Calculated properties

hexagonal Mg1 Te3 Zn2 [P6₃mc], lattice parameters set to CdZn₂Te₃ values
functional: r²SCAN
hole mass (harmonic mean over directions): 0.314 m_e

Mg2Hg3STe4 [Cm]
functional: SCAN
remark: doubtful
hole mass (harmonic mean over directions): 0.108 m_e

monoclinic Cd3 Se4 Zn1 [Cm]
functional: GLLB-SC
hole mass (harmonic mean over directions): 0.293 m_e

W3MoSe6Te2 [Pm]
functional: GLLB-SC
hole mass (harmonic mean over directions): 1.043 m_e

Ga6P5As [C222]
functional: r²SCAN
hole mass (harmonic mean over directions): 0.211 m_e

monoclinic Ge1 O4 Si1 [Cc], (100) biaxial strain, ε∥ = +2%, ε⊥ = 0
functional: GGA-PBEsol
remark: doubtful
hole mass (harmonic mean over directions): 8.168 m_e

monoclinic Hf1 O8 Ti3 [C2/m], uniaxial strain ∥ [001]: +0.75%
functional: optB86b-vdW
hole mass (harmonic mean over directions): 3.073 m_e

tetragonal Ba1 O1 Se1 Sr1 [P4/mmm]
functional: DFT-LDA
remark: doubtful
hole mass (harmonic mean over directions): 1.080 m_e

8H-SiC, uniaxial strain ∥ [0001]: -3%
functional: r²SCAN+D3(BJ)
hole mass (harmonic mean over directions): 0.512 m_e
energy relative to the unstrained cell: 17.21 meV/atom
uniaxial stress, positive in tension: -18.18 GPa
expt.: unstrained SiC (6H, P63mc): hole mass 1 m_e

Dion–Jacobson layered perovskite CsLaNb₂O₇, uniaxial strain ∥ [100]: +2%
functional: r²SCAN
remark: doubtful
hole mass (harmonic mean over directions): 1.632 m_e

trigonal Ag1 Au1 Br1 I1 [P3m1]
functional: PBE+D3
remark: doubtful: the gap is so narrow that the bands may be inverted
hole mass (harmonic mean over directions): 0.547 m_e

Li6S2HI [C2], -3% biaxial strain in the (001) plane
functional: GGA-PBEsol
remark: doubtful
hole mass (harmonic mean over directions): 1.138 m_e

Cu2GaScO4 [P-3m1]
functional: LDA (VWN)
remark: doubtful
hole mass (harmonic mean over directions): 1.191 m_e

rock-salt KBr [Fm3̄m]
functional: rSCAN
hole mass (harmonic mean over directions): 1.366 m_e

tetragonal Au2 Cs1 Rb1 [P4/mmm]
functional: PBEsol+D3(BJ)
hole mass (harmonic mean over directions): 0.202 m_e

O6 S1 Sn3, sheet, lattice parameters set to Pb₃SO₆ values
functional: GGA-PBEsol
hole mass (harmonic mean over directions): 1.056 m_e